Simulation summary

BaLaAlO4 [I4mm] | WC | calculated band gap: 2.6 eV
SrS3 [Aea2], +1.2% biaxial strain in the (001) plane | LDA | calculated band gap: 0.9 eV